Simulation summary

Calculations on TaNi [Pmma, orthorhombic] with LDA yield a density of states within about 0.4 eV of the Fermi level of 0.969 states/eV per atom.
Calculations on BaPdAgBi₂ [P4/nmm, tetragonal] with r2SCAN yield a density of states within about 0.4 eV of the Fermi level of 0.366 states/eV per atom.
With rSCAN, we obtain for ZrS [P63/mmc] a density of states within about 0.4 eV of the Fermi level of 0.383 states/eV per atom.
Calculations on LaYNi₂Au [Pmma, orthorhombic] ((2,2) superlattice) with r2SCAN yield a density of states within about 0.4 eV of the Fermi level of 0.718 states/eV per atom.
With WC, we obtain for CaTiSb₂ [R-3m, rhombohedral] a density of states within about 0.4 eV of the Fermi level of 0.512 states/eV per atom.
Calculations on CrCu3 [Pm-3m] with LDA (remark: not the ground state) yield a density of states within about 0.4 eV of the Fermi level of 0.652 states/eV per atom, a spin polarisation near the Fermi level of 1.52 % and a largest spin moment on one atom of 3.039 μB.
With HISS, we obtain for HfTiCr₄ [F-43m, cubic] ((1,1) superlattice) a density of states within about 0.4 eV of the Fermi level of 0.399 states/eV per atom, a shear modulus (Hill average) of 57.74 GPa, a Young's modulus (Hill average) of 160.0 GPa, a highest zone-centre vibration of the computed cell of 359.5 cm⁻¹, a Poisson's ratio (Hill average) of 0.386 and a longitudinal speed of sound in a polycrystal of 5.920 km/s.
With PBEsol, we obtain for Hf2Zr2C [P4/mmm] (3 + 3 superlattice) a density of states within about 0.4 eV of the Fermi level of 1.105 states/eV per atom.
Calculations on TiCo [Pm-3m] with PBEsol yield a density of states within about 0.4 eV of the Fermi level of 1.158 states/eV per atom, a spin polarisation near the Fermi level of 10.58 % and a largest spin moment on one atom of 0.772 μB.
Calculations on HfZrTeSe [Pm, monoclinic] ((1,1) superlattice) with HSE06 yield a density of states within about 0.4 eV of the Fermi level of 0.275 states/eV per atom.
Calculations on CaMgCu₂ [P4/mmm, tetragonal] with HSE06 yield a density of states within about 0.4 eV of the Fermi level of 0.330 states/eV per atom.
Calculations on Ag2Pt [P-3m1] with LDA yield a density of states within about 0.4 eV of the Fermi level of 0.351 states/eV per atom.
With TPSS, we obtain for Ca2Pd4SnGeSi2 [P4mm] (2 + 2 superlattice) a density of states within about 0.4 eV of the Fermi level of 0.502 states/eV per atom.
With WC, we obtain for manganese telluride [Fm-3m, cubic] (remark: not the ground state) a density of states within about 0.4 eV of the Fermi level of 0.852 states/eV per atom, a spin polarisation near the Fermi level of -44.65 % and a largest spin moment on one atom of 3.990 μB. Experiment gives MnTe (NiAs type, P63/mmc) an ordered moment of 5 μB (for Mn).
Calculations on Co₂Ni₂SnSi [Pmc2₁, orthorhombic] ((1,1) superlattice) with r2SCAN (remark: doubtful: the average over energy may be far from the value at the Fermi level itself, and can even change the other way) yield a density of states within about 0.4 eV of the Fermi level of 0.516 states/eV per atom.
Calculations on LaWFe [Imma] with r2SCAN-L yield a density of states within about 0.4 eV of the Fermi level of 1.101 states/eV per atom.